At the r²SCAN level, Ti3ZnAlIn (I4/mmm) shows a theoretical band-gap energy of 0.0 eV.
At the r²SCAN+SOC level, strontium pyrotantalate (#63) (under an applied pressure of 15 GPa) shows a theoretical band-gap energy of 3.3 eV. As measured, Sr2Ta2O7 (Cmcm) at ambient pressure has a band gap of 4.55 eV (powder).